formula & symmetry & case & theory & remark & net magnetic moment μ [μB/atom] & lab value \\
\hline
cubic Mn$_{8}$Ru$_{4}$SiGe$_{3}$ & P$\bar{4}$3m & - & PBEsol & doubtful & 0.5 & - \\
B2 TiCo & - & (110) facet, 8.4 Å thick film & r²SCAN & doubtful & 0.2 & - \\
Mn3AlC & Pm-3m & - & PBEsol & - & 0.8 & saturation moment per atom = 0.756 μB \\
monoclinic PdNi & C2/m & - & r²SCAN & - & 0.6 & - \\
orthorhombic Nb$_{2}$MnSi$_{6}$ & C222 & - & PBE & - & 0.1 & - \\
1T-CrTe$_{2}$ & - & 2D form, number of layers: 3 & r2SCAN+rVV10 & - & 0.9 & - \\
CoFe & P21/m & (010) surface, 16.0 Å film & PBEsol & - & 2.2 & - \\
MnAlGe & - & (100)-oriented film, thickness ≈ 8 Å & optB86b-vdW & - & 0.8 & - \\
orthorhombic Fe$_{2}$Co$_{2}$PtNi & Amm2 & (010) facet, 5.5 Å thick film & PBEsol & - & 1.8 & - \\
tetragonal VMoO$_{5}$ & P4/n & 2D form, number of layers: 2 & r2SCAN+rVV10 & - & 0.1 & - \\
In & - & (001)-oriented film, roughly 12 Å in thickness, outermost In sites occupied by Fe & PBE & - & 0.9 & - \\
MnGe & P213 & - & PBEsol & - & 1.0 & saturation moment per atom = 0.95 μB (B20, in a saturating field, 5 K, approximate; field-induced technical saturation above about 13 T, helimagnet, magnetization curves) \\
GdN & - & (001)-oriented film, roughly 10 Å in thickness, outermost Gd sites occupied by Ti & PBE & - & 1.8 & - \\
CsMn2P2 & I4/mmm & (101) surface, 10.9 Å film & PBEsol & - & 0.9 & - \\
monoclinic Nb$_{3}$Co$_{3}$Ni$_{5}$ & Cm & - & PBEsol & - & 0.0 & - \\
CoGa & - & (110) film, about 12 Å thick, with Hf for the outermost Ga & PBEsol & - & 0.0 & - \\
MnB & - & (001)-oriented film, thickness ≈ 8 Å & r²SCAN & - & 1.2 & - \\
hexagonal FeSb & P6$_{3}$/mmc & (11$\bar{2}$0) facet, 6.0 Å thick film & PBE & - & 1.1 & - \\
orthorhombic FeNiB$_{2}$ & Amm2 & (010) facet, 4.4 Å thick film & PBE & - & 0.4 & - \\
TiBr3 & R-3 & - & optB88-vdW & - & 0.2 & - \\
orthorhombic Co$_{3}$Pt$_{2}$Cu$_{3}$Al$_{8}$ & Pmm2 & - & LDA & - & 0.0 & - \\
MnGa & - & (110)-oriented film, approximately 9 Å thick, {100} in cubic notation, with platinum replacing the outermost gallium & LDA & - & 1.4 & - \\
D019 MoCo$_{3}$ & P6$_{3}$/mmc & (0001) facet, 8.2 Å thick film & PBEsol & - & 0.4 & - \\
TiS & - & (10-10) film, about 8 Å thick, with Te for the outermost S & PBE & - & 0.3 & - \\